First-principles data

PBE0-D3(BJ)/SMD//B3LYP-D4 predicts that Si–Ge bond cleavage in Si(GeH3)2(OH)-GeH3 (a cluster model of SiGe) by OH⁻ in aqueous solution (3 additional explicit H₂O, etchant at 1 mol L⁻¹, associative reaction path) (remark: this method missed its lab check; the change with temperature is unreliable; ωB97M-V's barriers for Ge and SiGe are far above those from measured etch rates) has a log10 of the Eyring rate constant per bond (s⁻¹) at 80 °C and 1 M etchant of 2.9. r2SCAN+rVV10 gives the ligand transfer F* + HCl → Cl* + HF, which hands Cl to a top Zn atom (originally bonded to 4 F and 1 O) on fluorinated (10-10) facet of wurtzite-phase ZnO carrying 11.9 F per square nanometre (surface unit cell of 1.34 nm²) (remark: the surface is metastable, as it has a lower form) a Cl-Zn separation at the saddle point (bond formed in the reaction) of 2.61 Å, a H-F separation at the saddle point (bond formed in the reaction) of 1.32 Å, a H-Cl separation at the saddle point (bond broken in the reaction) of 1.42 Å, a F-Zn distance at the transition state, a bond that the reaction breaks, shorter of two of 2.01 Å, a F–Zn distance at the saddle point, longer of two bonds broken by the reaction of 2.17 Å and a lower bound on the barrier's imaginary frequency along the reaction coordinate at the transition state of 145 1/cm. r2SCAN+rVV10 gives one CO molecule in a-SiOCN (11 at.% H, Si40O40N18C10H14 supercell) (at one cell's bottleneck, in a ring of 9 Si, 3 C, 3 N and 3 O atoms, centred 2.23 Å from the nearest atom of the undisturbed glass, closest contact O to H 2.38 Å, at the transition state) (remark: the glass is a bond-switching model; for the intact gas, which may also react with the glass; the barrier is only a lower bound for its path) a Bader charge q_mol of the molecule of -0.03 e, a bond length r of the molecule of 1.136 Å, a max. glass-atom displacement of 0.20 Å and an energy cost of deforming the glass of 0.20 eV. rev-vdW-DF2//PBE0-D3(BJ) gives the gas-phase reaction CH3N(CH3)CCH → CH3NCCH + CH3 an enthalpy change for the reaction at 298 K of 262.4 kJ/mol. r2SCAN+rVV10 gives wz-Al0.75Sc0.25N with a cation-site Gd concentration of 16.7% (zero external stress, single Al28Sc12Gd8N48 SQS cell, concerted ferroelectric switching via layered hexagonal geometry) (remark: this method missed its lab check; real films switch at far lower fields) an intrinsic coercive field from the maximum slope of the switching path, forward of 16.4 MV/cm and an intrinsic coercive field from the maximum slope of the switching path, backward of 18.1 MV/cm. scalar-relativistic r2SCAN predicts that an isolated pair of neutral S and I atoms (lowest electronic state found, spin-unrestricted) has a mean-square total spin ⟨S²⟩ at a distance of 0.25 Å of 0.75, a mean-square total spin ⟨S²⟩ at a distance of 0.3 Å of 3.75, a mean-square total spin ⟨S²⟩ at a distance of 0.35 Å of 0.75, a mean-square total spin ⟨S²⟩ at a distance of 0.4 Å of 0.76, a mean-square total spin ⟨S²⟩ at a distance of 0.45 Å of 0.77 and a mean-square total spin ⟨S²⟩ at a distance of 0.5 Å of 3.76. HSE06 on r2SCAN geometries predicts that interstitial Ca in amorphous Si4O5N2 (q = 0, cell-to-cell mean) (remark: not checked against measurements; a learned potential made the glass; a lower path may be missing) has a migration barrier over 10 Å from the lowest-energy site of 2.61 eV. rev-vdW-DF2 predicts that an ordered monolayer of the alcohol C8H18O (R-OH → RO* + ½ H2, R = octyl) on bare (0001)-oriented cobalt surface (coverage 4.76 molecules nm⁻², 1 per surface cell) (remark: this kind of calculation missed its lab check) has a ML thickness (top atom of uncoated substrate to top atom of film, leaving out H) of 9.8 Å. detailed balance with unit sticking on RPBE//rev-vdW-DF2 predicts that AlH2I adsorbed on Al/Sc-terminated Al3Sc(111) (remark: the same calculation in rev-vdW-DF2 missed its lab check on binding energies; some starts fell apart, so it may be short-lived) has a lg(k_des/s⁻¹) at T = 200 °C of 4.7, a lg(k_des/s⁻¹) at T = 300 °C of 6.8 and a lg(k_des/s⁻¹) at T = 400 °C of 8.2. r2SCAN molecular dynamics predicts that a recoiling Ge atom in SiGe (space group F-43m) (bonded to 4 Si, 144-atom cell at 0 K, kicked along [0.32 -0.48 1], 26° from pointing at a bonded neighbour, on a line that passes 1.1 Å from the Si atom 2.2 Å ahead) has a max. PKA displacement (E_PKA = 17.2 eV) of 3.51 Å. ωB97X-D3(BJ) predicts that the gas-phase abstraction Ir(MeCp)(chd) + NH2 → Ir(cyclo[CH2CHCHCHCHCH])(MeCp) + NH3 (chd: 1,3-cyclohexadiene) has a first reactant's reacting C–H bond length of 1.11 Å, a C-H Mayer BO (reacting bond, reactant 1) of 0.93, a Hirshfeld partial charge on the Ir atom of the first reactant of 0.15 e and a net atomic charge on the first reactant's reaction-site C from Hirshfeld population analysis of -0.08 e. rev-vdW-DF2 gives NH3* dissociation into NH2* + H* on the Ir(111) surface at an acac coverage of 1.9 nm⁻² (1.61 nm² cell, acac: acetylacetonate) (remark: not checked against measurements) a reaction energy relative to isolated adsorbed species, without coadsorbate interactions of 0.58 eV. PBE0-D3(BJ) gives the gas-phase reaction SiMe(NMe2)3 + NH3 → SiMe(NH2)(NMe2)2 + HNMe2 an imaginary frequency of the transition state (absolute value) of 893 1/cm, a RTS(N-H) for bond breaking of 1.379 Å, a RTS(Si-N) for bond breaking of 1.928 Å, a r‡(N···H), forming of 1.186 Å and a r‡(Si···N), forming of 2.073 Å. rev-vdW-DF2//r2SCAN+rVV10 gives atomic F adsorbed on fluorinated anatase TiO2(101), with 5.2 terminal F and 5.2 bridging F per nm² (θ = 0.86 nm⁻²) (remark: not checked against measurements) an E_slab+ads − E_slab − E_ads,free of -0.89 eV and an adsorption energy per half F2 molecule consumed, free F2 as reference of 0.29 eV. transition-state theory on r2SCAN+rVV10 predicts that (cyclopentadienyl)trimethoxohafnium adsorbed on a full inhibitor layer of acetic acid (bound by AcOH + OH* → C2H3O2* + H2O; 3.4 per nm²) on amorphous SiO2 with 4.1 OH/nm² (1.45 nm² supercell, gas pressure 10 Pa) (remark: not checked against measurements; one patch of a glass that a learned potential made; the slab has a lower form; with estimated vibrations) has a log₁₀ of the equilibrium fractional surface coverage of the undissociated molecule at 250 °C, reactions excluded of -11.4. r2SCAN gives a Ga atom (bonded to 4 O at 1.80 to 1.90 Å) (the lower in coupling of 2 such) in In-Ga-Zn oxide (amorphous, 2:3:1 metal atomic ratio) (defect-free quenched configuration #1) (remark: such values missed their lab check; a learned potential made the glass) a ⁷¹Ga C_Q of -19.4 MHz and an EFG tensor asymmetry of 0.55.